Calculated properties

When PdAsSe in P213 is calculated with DFT (r2SCAN), the crystal density is 7.46 g/cc, the decomposition energy (negative if stable) is -48 meV per atom, the atomisation energy per atom is 3.55 eV atom⁻¹ and the DOS at the Fermi level is 0.52 per eV per atom. In the lab, PdAsSe (kalungaite, Pa-3) shows a density of 7.59 g/cm³ (calculated from X-ray cell, natural mineral).

We ran DFT (r2SCAN) on zircon dysprosium vanadate and found that its crystal density is 5.80 g/cc and its decomposition energy (negative if stable) is -203 meV per atom.

When Y3InO6 in R3 (NM calculation) is calculated with DFT (r2SCAN), the crystal density is 5.47 g/cc and the atomisation energy per atom is 6.52 eV atom⁻¹.

When MgIrSn in P4/nmm is calculated with DFT (r2SCAN), the crystal density is 8.90 g/cc, the atomisation energy per atom is 4.32 eV atom⁻¹ and the DOS at the Fermi level is 0.486 per eV per atom.

When potassium lanthanum sulfide in R-3m is calculated with DFT (r2SCAN), the crystal density is 3.45 g/cc and the atomisation energy per atom is 4.87 eV atom⁻¹.

We ran DFT (PBE) on Y2Hf4W9Re3 in P-3m1 and found that its crystal density is 15.35 g/cc, its decomposition energy (negative if stable) is 20 meV per atom, its atomisation energy per atom is 7.54 eV atom⁻¹ and its DOS at the Fermi level is 0.53 per eV per atom.

When HfRuP in P-62m is calculated with DFT (r2SCAN), the crystal density is 11.55 g/cc, the decomposition energy (negative if stable) is 14 meV per atom, the atomisation energy per atom is 6.49 eV atom⁻¹ and the DOS at the Fermi level is 0.70 per eV per atom.

When Cs2CaCl4 in I4/mmm is calculated with DFT (r2SCAN), the crystal density is 2.97 g/cc, the decomposition energy (negative if stable) is 0 meV per atom and the atomisation energy per atom is 3.76 eV atom⁻¹.

We ran DFT (PBE) on AcIr2 in Fd-3m and found that its crystal density is 16.65 g/cc, its decomposition energy (negative if stable) is -90 meV per atom, its atomisation energy per atom is 6.66 eV atom⁻¹ and its DOS at the Fermi level is 0.37 per eV per atom.

We ran r²SCAN+D4 on Ag2HfBr6 in R-3 and found that its crystal density is 5.58 g/cc and its decomposition energy (negative if stable) is 3 meV per atom.

We ran DFT (PBE) on CaAl2Si2 in P-3m1 and found that its crystal density is 2.35 g/cc, its decomposition energy (negative if stable) is -69 meV per atom, its atomisation energy per atom is 3.88 eV atom⁻¹ and its DOS at the Fermi level is 0.14 per eV per atom.

We ran r²SCAN+rVV10 on Th2N2ICl in P4mm and found that its crystal density is 8.08 g/cc, its decomposition energy (negative if stable) is 25 meV per atom and its atomisation energy per atom is 6.44 eV atom⁻¹.

We ran DFT (r2SCAN) on Ra2ScGaO5 in Imma and found that its crystal density is 7.47 g/cc, its decomposition energy (negative if stable) is -9 meV per atom and its atomisation energy per atom is 5.60 eV atom⁻¹.

When LiTl3Cl6 in P21/c is calculated with r²SCAN+rVV10, the crystal density is 5.39 g/cc, the decomposition energy (negative if stable) is 4 meV per atom and the atomisation energy per atom is 2.97 eV atom⁻¹.

We ran DFT (PBEsol) on Ba2ErCu3 in P3m1 and found that its crystal density is 5.88 g/cc and its DOS at the Fermi level is 0.79 per eV per atom.

When spinel Sn2GeN4 is calculated with r²SCAN+rVV10, the crystal density is 7.27 g/cc, the decomposition energy (negative if stable) is 106 meV per atom and the atomisation energy per atom is 4.30 eV atom⁻¹.